* (1 0 0)-oriented rutile O<sub>2</sub>Ru surface, film thickness 4.5 Å: PBEsol electronic DOS in a window of about ±0.2 eV centered on the Fermi energy 0.934 states/eV per atom
* (0 0 1)-oriented monoclinic As<sub>2</sub>BaNi<sub>2</sub> surface (C2/m), film thickness 3.9 Å: PBE electronic DOS in a window of about ±0.2 eV centered on the Fermi energy 0.494 states/eV per atom
* (10-10)-oriented trigonal AgNiSn<sub>2</sub> surface (P-3m1), film thickness 14.3 Å: WC (remark: doubtful: the k-mesh, or the interpolation on it, may be too coarse) electronic DOS in a window of about ±0.2 eV centered on the Fermi energy 0.561 states/eV per atom
* (0 1 0)-oriented monoclinic GePdPtSi surface (P2<sub>1</sub>/m), film thickness 7.2 Å: PBEsol electronic DOS in a window of about ±0.2 eV centered on the Fermi energy 0.357 states/eV per atom
* Ag, (001)-oriented slab, t ≈ 8 Å, outermost Ag atoms replaced with Pd: PBE (remark: doubtful) electronic DOS in a window of about ±0.2 eV centered on the Fermi energy 0.534 states/eV per atom
* (1 0 1)-oriented CuAl2-type AgIn<sub>2</sub> surface, film thickness 6.5 Å: revPBE (remark: doubtful) electronic DOS in a window of about ±0.2 eV centered on the Fermi energy 0.466 states/eV per atom
* TaTe<sub>4</sub>, (110)-oriented slab, t ≈ 9 Å, outermost Te atoms replaced with S: PBEsol electronic DOS in a window of about ±0.2 eV centered on the Fermi energy 0.468 states/eV per atom
* InP, (10-10)-oriented slab, thickness t ≈ 10 Å: PBEsol electronic DOS in a window of about ±0.2 eV centered on the Fermi energy 0.482 states/eV per atom
* (1 0 0)-oriented orthorhombic GeNiPdSi surface (Pmn2<sub>1</sub>), film thickness 7.0 Å: PW91 electronic DOS in a window of about ±0.2 eV centered on the Fermi energy 0.387 states/eV per atom
* (1 1 0)-oriented C49 HfSi<sub>2</sub> surface, film thickness 14.3 Å: PBE electronic DOS in a window of about ±0.2 eV centered on the Fermi energy 0.352 states/eV per atom
* Hf3Si2 (P4/mbm), (100) surface, 7.0 Å film: r2SCAN electronic DOS in a window of about ±0.2 eV centered on the Fermi energy 1.013 states/eV per atom
* HfSnS3Se (Cm): vdW-DF-cx (remark: doubtful) electronic DOS in a window of about ±0.2 eV centered on the Fermi energy 0.114 states/eV per atom